BiInO4 (#63) by DD-RSH-CAM → computed E_gap 2.69 eV